Within LDA, WRu2Al (Fm-3m) is found to have a near-Fermi-level density of states (DOS, window half-width ≈ 0.2 eV) of 1.112 states/eV per atom, a ⟨vF⟩ of 2.493 10⁵ m/s, a VRH shear modulus G of 60.89 GPa, a VRH Young's modulus of 170.8 GPa, an elastic stiffness coefficient c11 of 316.9 GPa and an elastic stiffness coefficient c12 of 281.2 GPa.